Simulation summary

1. Co3O4 in Fd-3m: r2SCAN+U mean Bader charge (Co) 1.47 e, mean Bader charge (O) -1.10 e
2. triclinic N$_6$Na$_3$NbNp$_2$ in P$\bar{1}$: DFT (r2SCAN) mean Bader charge (Na) 0.85 e, mean Bader charge (Np) 2.21 e, mean Bader charge (Nb) 2.35 e, mean Bader charge (N) -1.55 e
3. Cs3TiBr7 in P4/mbm: r2SCAN+rVV10 mean Bader charge (Cs) 0.86 e, mean Bader charge (Ti) 1.95 e, mean Bader charge (Br) -0.65 e
4. tetragonal AgHf$_2$In$_3$ in P4/mmm: DFT (r2SCAN) mean Bader charge (Hf) 0.79 e, mean Bader charge (Ag) -0.28 e, mean Bader charge (In) -0.43 e
5. ZrAuZn in Immm: DFT (r2SCAN) mean Bader charge (Zr) 1.39 e, mean Bader charge (Au) -1.27 e, mean Bader charge (Zn) -0.11 e
6. rhombohedral Ca$_2$O$_8$Rh$_3$Sr in R3m: DFT (r2SCAN) mean Bader charge (Sr) 1.59 e, mean Bader charge (Ca) 1.56 e, mean Bader charge (Rh) 1.40 e, mean Bader charge (O) -1.11 e
7. tetragonal Ge$_3$Rh$_4$SbY$_2$ in P$\bar{4}$m2: DFT (r2SCAN) mean Bader charge (Y) 1.80 e, mean Bader charge (Rh) -0.94 e, mean Bader charge (Ge) -0.01 e, mean Bader charge (Sb) 0.20 e
8. tetragonal Ba$_2$Ga$_3$Pt$_4$Sb in P$\bar{4}$m2: DFT (r2SCAN) mean Bader charge (Ba) 1.31 e, mean Bader charge (Pt) -1.11 e, mean Bader charge (Ga) 0.50 e, mean Bader charge (Sb) 0.32 e
9. Cu3Cr(PO4)4 in Pm: r2SCAN+U mean Bader charge (Cu) 1.39 e, mean Bader charge (Cr) 2.13 e, mean Bader charge (P) 3.87 e, mean Bader charge (O) -1.36 e
10. monoclinic AcAlH$_8$Na$_2$ in P2/m: DFT (r2SCAN) mean Bader charge (Na) 0.84 e, mean Bader charge (Ac) 2.03 e, mean Bader charge (Al) 2.33 e, mean Bader charge (H) -0.76 e
11. orthorhombic Lu$_3$O$_7$Ru in Amm2: DFT (r2SCAN) mean Bader charge (Lu) 2.23 e, mean Bader charge (Ru) 2.16 e, mean Bader charge (O) -1.26 e
12. HfPd12Cu6 in R-3: DFT (r2SCAN) mean Bader charge (Hf) 1.87 e, mean Bader charge (Pd) -0.28 e, mean Bader charge (Cu) 0.25 e